amorphous Ga0.9Si0.1O1.55 on 4H-SiC / r²SCAN with hybrid band edges (remark: a learned potential made the glass) / hole barrier: 2.70 eV
crystalline HfZr on amorphous Al2O3 with 7 O/nm² between them / r²SCAN with HSE06 band edges (remark: a learned potential made the glass; doubtful) / hole barrier: 4.73 eV
a-BaCaO₂ on GaN / r²SCAN with hybrid band edges (remark: a learned potential made the glass) / hole barrier: -0.268 eV
a-Tm₂O₃ on GaN / r²SCAN with hybrid band edges (remark: a learned potential made the glass; 4f levels left out) / hole barrier: 1.169 eV
largely disordered Pt3Sr on amorphous Al2O3 with 7 O/nm² between them / r²SCAN with HSE06 band edges (remark: a learned potential made the glass; doubtful) / hole barrier: 3.557 eV
amorphous Zr0.7Nb0.3O1.31N0.56 on GaN / r²SCAN with hybrid band edges (remark: a learned potential made the glass) / hole barrier: 0.144 eV
Bi deposited on a-ZrO₂ / r²SCAN with HSE06 band edges (remark: a learned potential made the glass; doubtful) / hole barrier: 3.555 eV
single-layer BiOI on a ZrSiSe electrode / r²SCAN+rVV10 with HSE06 band edges (remark: this method failed a lab check: a barrier's change between two contacts, against spectra) / hole barrier: 1.943 eV
largely disordered Al₃Nb deposited on a-ZrO₂, with 7 interfacial O atoms per nm² / r²SCAN with HSE06 band edges (remark: a learned potential made the glass; doubtful) / hole barrier: 4.252 eV
amorphous Nd0.7Al0.3O1.5 on 4H-SiC / r²SCAN with hybrid band edges (remark: a learned potential made the glass; 4f levels left out) / hole barrier: 1.925 eV
BaCo deposited on a-SiO₂ / r²SCAN with HSE06 band edges (remark: a learned potential made the glass; doubtful) / hole barrier: 6.514 eV
Bi3Sc on amorphous Al2O3 / r²SCAN with HSE06 band edges (remark: a learned potential made the glass; doubtful) / hole barrier: 4.306 eV
crystalline Nb₃Al deposited on a-HfO₂, with 4.5 interfacial O atoms per nm² / r²SCAN with HSE06 band edges (remark: a learned potential made the glass; doubtful) / hole barrier: 4.003 eV
Zn₃Os deposited on a-SiO₂ / r²SCAN with HSE06 band edges (remark: a learned potential made the glass; doubtful) / hole barrier: 5.384 eV
crystalline Ti3ZrN4 on amorphous HfO2 with 7 O/nm² between them / r²SCAN with HSE06 band edges (remark: a learned potential made the glass; doubtful) / hole barrier: 2.845 eV
a-Si₀.₇Ga₀.₃O₁.₁₃N₀.₄₈ on 4H-SiC / r²SCAN with hybrid band edges (remark: a learned potential made the glass) / hole barrier: 1.649 eV
crystalline PtW deposited on a-HfSiO₄ / r²SCAN with HSE06 band edges (remark: a learned potential made the glass; doubtful) / hole barrier: 3.929 eV
FePb on amorphous SiO2 / r²SCAN with HSE06 band edges (remark: a learned potential made the glass; doubtful) / hole barrier: 5.227 eV
largely disordered SrTl deposited on a-HfO₂, with 4.5 interfacial O atoms per nm² / r²SCAN with HSE06 band edges (remark: a learned potential made the glass; doubtful) / hole barrier: 4.491 eV
a-Er₀.₆La₀.₄O₁.₅ on GaN / r²SCAN with hybrid band edges (remark: a learned potential made the glass; 4f levels left out) / hole barrier: 0.432 eV
crystalline Nb deposited on a-ZrO₂ / r²SCAN with HSE06 band edges (remark: a learned potential made the glass; doubtful) / hole barrier: 4.106 eV
a-YO₁.₂₉N₀.₁₄ on 4H-SiC / r²SCAN with hybrid band edges (remark: a learned potential made the glass) / hole barrier: 1.389 eV
crystalline NbAlC2 on amorphous HfSiO4 / r²SCAN with HSE06 band edges (remark: a learned potential made the glass; doubtful) / hole barrier: 4.744 eV
Pd3Ir on amorphous ZrO2 / r²SCAN with HSE06 band edges (remark: a learned potential made the glass; doubtful) / hole barrier: 3.097 eV